surface reaction O2(ads) → 2 O(ads) on Ir(211) with 1.6 preadsorbed EtCp ligands per nm², 1.82 nm² surface supercell by harmonic transition-state theory on RPBE//rev-vdW-DF2 (remark: no saddle was found on the path; may be too fast, as any rise to the separated fragments isn't counted) -> log10 of the backward rate constant in s⁻¹ (300 °C, per site at unit coverages) -11.5